Computed values

Formula; Symmetry; Method; Product of resistivity and electron mean free path along the least favourable axis [×10⁻¹⁶ Ω m²]
MgAg2Au2; C2/m; DFT-r2SCAN; 10.5
Ca2Al3Ge; Pmm2; DFT-r2SCAN; 26.3